CCCC* dissociation into CCC* and C* on the Co/Si-terminated CoSi(100) surface / harmonic transition-state theory on rev-vdW-DF2 (remark: this method missed its lab check on barriers; the surface itself rearranges) / log10(kf/s⁻¹) at 200 °C: 3.4 / log10(kf/s⁻¹) at 300 °C: 4.9 / log10(kf/s⁻¹) at 400 °C: 6.0 / log10 of the reverse rate constant in s⁻¹ at 300 °C, per site at unit coverages: 8.4
amorphous sp²-bonded BN, reaction B-N + NH3 → B-NH2 + H-N of one molecule with one B-N bond, at one 1.51 Å bond picked for a low transition state and for a low product, with the attacked B bonded to 3 N, and the leaving N to 3 B at angles of 105° and 135° to the bond / transition-state theory on r2SCAN+rVV10 (remark: not checked against measurements; the glass is a bond-switching model; the highest of 2 saddles; the molecule is no longer intact at the start; no tunnelling or back reaction) / common logarithm of the preexponential factor A in s⁻¹ (T = 25 °C, zero-point contribution included): 14.7 / log10 of the reaction rate constant k in s⁻¹ at 400 °C, starting from the molecular precursor state beside the bond: 9.1 / common logarithm of the preexponential factor A in s⁻¹ (T = 400 °C, zero-point contribution included): 13.8 / log10 of the reaction rate constant k in s⁻¹ at 900 °C, starting from the molecular precursor state beside the bond: 10.8 / common logarithm of the preexponential factor A in s⁻¹ (T = 900 °C, zero-point contribution included): 13.5
adsorbate-free Ge-terminated Si(001) surface with 2×1 periodicity, reaction SiH2Cl2(g) → SiH2Cl* + Cl* (dissociative adsorption; the two halves go to facing atoms of two dimer rows) at whichever two nearby dimer atoms give the lowest path (bare Ge and bare Ge), 2.36 nm² cell / RPBE//r2SCAN+rVV10 (remark: not checked against measurements) / adsorption energy before reaction, E(adsorbed) − E(separated): 0.16 eV / reaction energy relative to the separated reactants: -0.28 eV / ΔE_rxn from the separated reactants to the product, at the most favourable site found: -0.71 eV
otherwise uncovered (10-10) surface of AlN, reaction NH2* → NH* + H* (decomposition of an adsorbed fragment; the group's H moves to a surface N atom that is three or more bonds from its site, and its N atom bonds to a surface Al atom that is two bonds from its site) at two bonded surface atoms (Al-NH2 and N-H), 1.23 nm² cell / r2SCAN+rVV10 / product-state bond length of the newly formed H–N bond: 1.02 Å / product-state bond length of the newly formed N–Al bond: 1.88 Å
2H-MoS2 (P63/mmc) doped on the Mo site to Ta/(Ta + Mo) = 12.5% (2.3×10²¹ cm⁻³), bulk layered crystal, periodic array of neutral dopants, at the undoped r2SCAN+rVV10 lattice, no spin-orbit coupling / HSE06 on r2SCAN+rVV10 geometries (remark: this method missed its lab check) / computed energy gap change due to doping, between the band edges of host character: -0.210 eV
tin at the Σ3 (112)[1-10] symmetric tilt grain boundary in fcc rhodium, substituting for Rh 1.4 Å from the boundary plane, one solute atom per 0.71 nm² / r2SCAN (remark: this method missed its lab check) / ΔE_seg (bulk Rh substitutional reference, negative = exothermic segregation): -0.11 eV
one F atom replacing one O atom in a-InGaZnO4 cooled at a rate of 3 K ps⁻¹, at an O site originally bonded to Ga at 1.85 Å, Zn at 1.97 Å, Zn at 2.14 Å, In at 2.21 Å / HSE06 (remark: a learned potential made the glass; not checked against measurements; one site in one model) / energy of reaction of ½F2 with the oxygen vacancy of charge 0 to give a filled site of charge +1 (Fermi level at the bottom of the conduction band, negative if energetically favourable): -4.51 eV / energy of reaction of ½F2 with the oxygen vacancy of charge +2 to give a filled site of charge +1 (Fermi level at the bottom of the conduction band, negative if energetically favourable): -4.66 eV
OH⁻-induced splitting of GeCl(OH)2-OGeH3 (GeO2 model cluster) at its Ge–O bond under aqueous conditions, 3 further explicit waters, etchant at 1 mol/L, associative path / PBE0-D3(BJ)/SMD//B3LYP-D4 (remark: this method missed its lab check) / ΔG‡ at 25 °C (maximum rise in G from the reactants or any prior minimum): 56.4 kJ/mol / lg(k/s⁻¹) per bond from Eyring theory at 25 °C and c(etchant) = 1 mol/L: 2.9